First-principles data

MgInAlS4 (Imma, orthorhombic)
functional: evGW0 from r²SCAN
least direct gap by evGW0: 2.65 eV